| formula | case | method | remark | ¹⁷O C_Q [MHz] |
|---|---|---|---|---|
| non-crystalline Ga-Zn oxide of metal composition Ga:Zn = 2:1 | O atom (bonded to 2 Ga and 1 Zn at 1.81 to 2.00 Å), no defects, quench #7 | HSE06 on r2SCAN geometries | such values missed their lab check; a learned potential made the glass | 5.89 |